DFT results

Formula	Space group	Functional	Static dielectric constant κ
Rb3UTaO7	Cmcm	DFT (r2SCAN)	18.0
Mg2B24C	P-4n2	DFT (r2SCAN)	10.2
Ca2ZnN2	I4/mmm, no. 139	DFT (r2SCAN)	14.0
PrTiO2N	P212121	r²SCAN+rVV10	50.9
KNb3O8 (potassium triniobate)	Cmcm, no. 63	DFT (r2SCAN)	16.5
Mo3O9·H2O	P1, no. 1	DFT (r2SCAN)	20.0
ordered Na0.5Li0.5B6C	Pm, no. 6	DFT (r2SCAN)	8.0
RbBe2(BO3)F2 (rubidium beryllium fluoroborate)	R32, no. 155	DFT (r2SCAN)	4.8